Simulation summary

With r2SCAN+rVV10, we obtain for Cs2ZnTe2 [P42/mcm, #132] a density of 4.69 g/cm³, an energy above competing phases of 31 meV/atom and a cohesive energy of 2.70 eV/atom.